Computed values

[HSE06] 2H-WSe2, interstitial Au (Au_i): shortest Au–Se separation, defect charge +1 = 2.32 angstrom, shortest Au–Se separation, defect charge 0 = 2.64 angstrom, shortest Au–Se separation, defect charge -1 = 2.64 angstrom